Computed values

With r2SCAN+rVV10, we obtain for a surface Al atom (bonded to 3 O, and to Cl of the adsorbate; 0.2 Å below the adsorbate-free surface's top heavy atom) beside reacted TiCl4 (split into Cl3Ti (on Al and O) and Cl (on Al)) on bare amorphous Al2O3 (coverage 0.90 per nm²) (remark: one small patch, and a learned potential made the glass; other products may be lower) a min. Al-O bond distance of 1.67 Å, a maximum bond distance r_max(Al–O) of 1.78 Å and a distance from surface Al to the bonded Cl atom of the adsorbate of 2.26 Å.